Simulation summary

With DFT (r2SCAN), we obtain for Pb2Sr3Ba3SbGe3 [C2, #5] a volume per atom of 34.9 Å³/atom.
Calculations on AlGa2ScN4 [Pm, #6] (at 4 GPa) with PET-OMAD-S+D3(BJ) (machine-learned potential) yield a volume per atom of 11.4 Å³/atom.